Computed values

tetragonal SrCa4Mg (P4/mmm) by DFT (r2SCAN) -> density of states within about 0.2 eV of the Fermi level 1.054 states/eV per atom, shear modulus (Hill average) 7.22 GPa, Young's modulus (Hill average) 19.15 GPa, elastic constant C11 27.73 GPa, elastic constant C12 10.72 GPa, elastic constant C13 17.62 GPa
tetragonal MoRh3Al2 (P4/mmm) by r2SCAN-L (remark: doubtful: the average over energy may be far from the value at the Fermi level itself, and can even change the other way) -> density of states within about 0.2 eV of the Fermi level 0.397 states/eV per atom
tetragonal Mn5Fe4Ni (P4/mmm) by WC -> density of states within about 0.2 eV of the Fermi level 1.108 states/eV per atom, spin polarisation near the Fermi level 49.63 %, largest spin moment on one atom 2.652 μB
rhombohedral Zr4NbN5 (R-3m) by DFT (r2SCAN) -> density of states within about 0.2 eV of the Fermi level 0.326 states/eV per atom
monoclinic Sc4PAsBi2 (P2/m), -3% biaxial strain in the (010) plane by hybrid DFT (HSE06) -> density of states within about 0.2 eV of the Fermi level 0.148 states/eV per atom
tetragonal Ti4CoCu (P4/mmm), -0.5% biaxial strain in the (110) plane by SCAN+rVV10 -> density of states within about 0.2 eV of the Fermi level 0.578 states/eV per atom, spin polarisation near the Fermi level -1.15 %, largest spin moment on one atom 1.128 μB
orthorhombic TiNb2TaSi4 (Pmm2), on the lattice of TiMo2TaSi4 by DFT (PBEsol) (remark: doubtful) -> density of states within about 0.2 eV of the Fermi level 0.466 states/eV per atom
Zr3NiO (Cmcm), +2.25% biaxial strain in the (010) plane by DFT (r2SCAN) (remark: doubtful: the average over energy may be far from the value at the Fermi level itself, and can even change the other way) -> density of states within about 0.2 eV of the Fermi level 0.664 states/eV per atom
tetragonal Pd2AgSn (P4/mmm), on the lattice of Pd2CuSn by TM -> density of states within about 0.2 eV of the Fermi level 0.405 states/eV per atom, mean Fermi velocity 6.740 10⁵ m/s
Au2PbSb (P4/mmm) by hybrid DFT (HSE06) -> density of states within about 0.2 eV of the Fermi level 0.398 states/eV per atom, mean Fermi velocity 12.26 10⁵ m/s
monoclinic NbPt2Se3Te3 (Cm) by r2SCAN+rVV10 -> density of states within about 0.2 eV of the Fermi level 0.557 states/eV per atom
6R-tantalum(IV) selenide (R3m), at 4.5 GPa by r2SCAN+D3(BJ)-ATM -> density of states within about 0.2 eV of the Fermi level 0.542 states/eV per atom
cubic WCo2 (Fd-3m), spins ferromagnetic by DFT (r2SCAN) -> density of states within about 0.2 eV of the Fermi level 1.080 states/eV per atom, spin polarisation near the Fermi level -8.88 %, largest spin moment on one atom 1.692 μB
tetrataenite (NiFe) by OFR2 -> density of states within about 0.2 eV of the Fermi level 0.590 states/eV per atom, mean Fermi velocity 5.037 10⁵ m/s, spin polarisation near the Fermi level -42.80 %, largest spin moment on one atom 2.650 μB [experiment: Fe0.5Ni0.5 (alloy, Fm-3m): ordered moment = 2.54 μB (single crystal, for Fe, 300 K, disordered, neutron scattering)]
rhombohedral HfZn3Ga3 (R-3m), -1% biaxial strain in the (0001) plane by DFT (PBEsol) -> density of states within about 0.2 eV of the Fermi level 0.264 states/eV per atom, energy relative to the unstrained cell 2.558 meV/atom, mean in-plane stress, positive in tension -2.442 GPa
Sn (R-3m) by DFT-LDA -> density of states within about 0.2 eV of the Fermi level 0.550 states/eV per atom, mean Fermi velocity 12.56 10⁵ m/s